{"formula": "NaNbS2", "sg": "P63/mmc, hexagonal", "case": "-0.5% axial strain in the [0001] direction", "xc": "PBE0@PBE", "computed lowest direct bandgap [eV]": 2.607}
{"formula": "titanium", "sg": "P6/mmm, hexagonal", "case": "sheared by +1.5% between the [11-20] and [0001] axes", "xc": "EAM (force field)", "energy difference ΔE with respect to the unstrained lattice [meV atom⁻¹]": 0.192, "shear stress σs [GPa]": 0.226}